Simulation summary

GaZnSc₂ (Fm-3m, cubic), (110) facet, 9.3 Å thick film by HSE06 → electronic DOS in a window of about ±0.2 eV centered on the Fermi energy 0.602 states/eV per atom
LaAg3Al (I4mm), (100) surface, 4.3 Å film by HSE06 (remark: doubtful) → electronic DOS in a window of about ±0.2 eV centered on the Fermi energy 0.605 states/eV per atom
BiInSc₄N₂ (P-6m2, hexagonal), (11-20) facet, 8.2 Å thick film by HSE06 → electronic DOS in a window of about ±0.2 eV centered on the Fermi energy 0.459 states/eV per atom
Sc3NiAl3Si2, (10-10) film, about 11 Å thick (on the ordered crystal's own axes), with Mg for the outermost Sc by r2SCAN → electronic DOS in a window of about ±0.2 eV centered on the Fermi energy 0.418 states/eV per atom
PdNiIn2Bi (P3m1) by HSE03 → electronic DOS in a window of about ±0.2 eV centered on the Fermi energy 0.392 states/eV per atom
Hf4C3N (P4/mmm), (110) surface, 11.4 Å film by r2SCAN+SOC → electronic DOS in a window of about ±0.2 eV centered on the Fermi energy 0.146 states/eV per atom
ZrCr₂S₄, thin (001)-oriented layer, around 11 Å in thickness, indices relative to the ordered structure's axes, outermost S exchanged for Te by PBEsol → electronic DOS in a window of about ±0.2 eV centered on the Fermi energy 0.536 states/eV per atom, spin polarization P close to the Fermi level 12.20 %, maximum local spin moment 1.588 μB
PdZrSb (Pnma, orthorhombic), (001) facet, 15.8 Å thick film by HSE06 → electronic DOS in a window of about ±0.2 eV centered on the Fermi energy 0.420 states/eV per atom